First-principles data

* low-density non-crystalline InGaZnO4 (mass density 5.24 g/cm³), H atom (of a hydroxyl; nearest O at 0.978 and 1.82 Å; its O has Zn at 1.97 Å (which has 5 O), In at 2.14 Å (6 O)) at interstitial H (charge -1; as a hydroxyl; nearest metals Zn at 2.5 Å, In at 2.7 Å, In at 2.9 Å, Zn at 3.0 Å and In at 3.4 Å): r2SCAN (remark: such values missed their lab check, which had only other elements; a learned potential made the glass; the structure isn't a minimum in HSE06; it may ionize in a larger cell; metals trap two of the electrons, and in HSE06 such forms are almost never as stable as charge +1) ²H quadrupole coupling C_Q (eQV_zz/h) 0.252 MHz, asymmetry parameter of the nuclear quadrupole interaction 0.08